Calculated properties

Formula	Space group	System	Functional	Remark	Result
free-standing (110)-cut membrane of rutile-structured SnO2 (P42/mnm) comprising 6 cationic layers	-	2×1 cell, bare, doped with 1 Zn for Sn and 1 O vacancy per 43 Å² cell, dopants in the second cation layer	r2SCAN+rVV10	not checked against measurements	layer-resolved mean bond-vector change on doping, cation layer 1 from the dopant side 0.13 Å; layer-resolved mean bond-vector change on doping, cation layer 2 from the dopant side 0.46 Å; layer-resolved mean bond-vector change on doping, cation layer 3 from the dopant side 0.05 Å; layer-resolved mean bond-vector change on doping, cation layer 4 from the dopant side 0.02 Å; layer-resolved mean bond-vector change on doping, cation layer 5 from the dopant side 0.01 Å; layer-resolved mean bond-vector change on doping, cation layer 6 from the dopant side 0.01 Å
Cu2O	Pn-3m	N on O's site next to Zn on Cu's site, in its lowest form at each charge	DD-r2SCAN	not checked against measurements	minimum principal component of the elastic dipole tensor for q = 0 (positive = expansive) 0.7 eV; intermediate eigenvalue of the elastic dipole tensor in charge state 0 (positive for lattice expansion) 0.7 eV; maximum eigenvalue of the elastic dipole tensor Pij for q = 0 (positive = expansive) 1.3 eV